Calculated properties

HSE06 on r²SCAN geometries predicts that a Ga atom (bonded to 4 O; 3.84 Å from the defect) at an O vacancy holding two H (charge +2; as one H on metal and a hydroxyl; the missing O was bonded to 3 In and 1 Zn; nearest metals In at 1.8 Å, Zn at 2.0 Å, In at 2.4 Å, In at 2.6 Å and Ga at 3.5 Å) in InGaZnO4 in the amorphous state (remark: such values missed their lab check; a learned potential made the glass; includes a lasting rearrangement of the glass; the sign means little, as η is near 1) has a quadrupole coupling C_Q of ⁷¹Ga of 23.4 MHz.